Calculated properties

r²SCAN run on α-gallium nitride, N_i-B_Ga complex, charge +1, Cs symmetry, local vibrational mode: the 6th highest of 8, in a phonon gap (remark: its lab check passed, but had no case like this) finished: harmonic wavenumber shift Δν for ¹⁵N-for-¹⁴N substitution at the defect's nitrogen atom = -1.1 cm-1, isotopic shift Δν in the harmonic approximation (¹⁰B relative to ¹¹B at the B atom of the defect) = 3.1 cm-1